DFT results

O vacancy with added H near the amorphous SiO2/amorphous InGaZnO4 interface, 1.5 Å into the amorphous SiO2 from interface 2 / HISS (remark: one site in one model; shallow levels aren't counted; the passivant doesn't stay bonded at the defect; includes a wider rearrangement of the stack) / stable defect charge from VBM to CBM of amorphous InGaZnO4 3 e